Simulation summary

O/Cl:Ge(100)-(2×1) (one Cl on every dimer atom, 0.8 O nm⁻²), reaction 1/2 O2(g) → O(surface), surface area of 1.28 nm² per cell / r²SCAN+rVV10 (remark: this method missed its lab check on metals; a rebuilt layer, which a real surface needn't reach) / mean energy change of the reaction on going from zero to this coverage: -2.63 eV